{"formula": "Ga2NAs", "sg": "P-4m2, #115", "case": "shear strain of +2.25% between the [100] and [001] directions", "xc": "PET-OMAD-S (machine-learned potential)", "remark": "without LO-TO splitting", "top zone-centre optical mode [cm⁻¹]": 471}